First-principles data

formula; case; theory; remark; mean initial-state chemical shift in O 1s binding energy with respect to the same sites in the defect-free host [eV]
a-InGaZnO₄ (low density, 4.75 g/cc); "12 O atoms (those within 4 Å of the defect) at an O vacancy holding one H (charge -1; as H on metal; the missing O was bonded to 1 Ga and 3 Zn; nearest metals Ga at 1.7 Å, Zn at 1.8 Å, Zn at 2.1 Å, Ga at 3.7 Å and In at 3.7 Å)"; r2SCAN meta-GGA; "not checked against measurements; a learned potential made the glass; it may ionize in a larger cell; metals trap two of the electrons, and in HSE06 such forms are almost never as stable as charge +1; without the cell's charged background, about 0.2 eV higher per unit of positive charge"; 0.00